DFT results

| Compound | Symmetry | Case | Functional | Average volume per atom [Å³ per atom] |
|---|---|---|---|---|
| InHf4 | Immm | - | DFT (PBEsol) | 21.5 |
| ZrTaV4 | F-43m | 1 + 1 superlattice | vdW-DF3-opt1 | 15.3 |